compound & symmetry & functional & remark & result \\
\hline
scandium gallium silicide (Sc$_{4}$Ga$_{3}$Si) & Pmm2, orthorhombic & r²SCAN & the magnetic order is undecided & magnetic moment per atom 0.07 μB/atom \\
Hf$_{4}$BN$_{3}$ & C2/m, monoclinic & r²SCAN & - & formation energy per atom -1.65 eV/atom \\